First-principles data

DFT (LDA) gives the (101) surface of Mg2Y3Sc [P4/mmm] (7.0 Å film) a calculated electronic band gap of 0.00 eV. vdW-DF2 gives a Te_Cl center in trigonal Na3InCl6 [No. 163] (1 of 24 replaced) (remark: doubtful: it includes the strain energy of another functional's geometry) a substitution energy of 3.10 eV.